First-principles data

With r²SCAN-D4/SMD//B3LYP-D4, we obtain for the reaction of HF with the hafnium silicate model compound Hf(OH)3-OSi(OH)3 to break the Hf–O bond under aqueous conditions (1 M etchant, 3 more waters treated explicitly, bond from the metal to the incoming group forms first) (remark: this method missed its lab check; includes the metal's uptake of water; the metal may hold too few waters; forms with a further bridge, which can be much lower, were left out) an activation free energy from the separated reactants to the first transition state (Hf–F bond formation) at 25 °C of -23.9 kJ mol⁻¹ and a ΔG(separated reactants → Hf-O cleavage TS3) at 25 °C of -33.0 kJ mol⁻¹.